{"compound": "Ru(C6H6)(chd) adsorbed on Ru(10-15) precovered with 5.9 CO per nm²", "system": "1.69 nm² cell, chd: 1,3-cyclohexadiene", "method": "rev-vdW-DF2", "remark": "an adsorbate's ring lies on the surface, and has nearly left its metal", "shortest ruthenium-ruthenium bond from adsorbate to surface [Å]": 2.63, "shortest C–Ru bond length between adsorbate and surface [Å]": 2.17, "shortest H–Ru bond length between adsorbate and surface [Å]": 1.96, "longest Ru–C bond in the adsorbed species [Å]": 2.39, "length of the longest C-C bond within the adsorbed species [Å]": 1.54, "d(Ru–H) in the adsorbate [Å]": 1.95}